## initially clean amorphous HfO₂ with 2.5 O atoms per nm² each replaced by 2 F, 1.20 nm² cell
RPBE//r2SCAN+rVV10 results
remark: a rebuilt layer, which a real surface needn't reach; one patch of a glass that a learned potential made
shift of the vacuum level from the unmodified surface (against the potential deep in the slab): 0.17 eV